First-principles data

Within RPA@r2SCAN, cubic MoC in F-43m is found to have a ΔE relative to the WC-type structure of 704.0 meV atom⁻¹.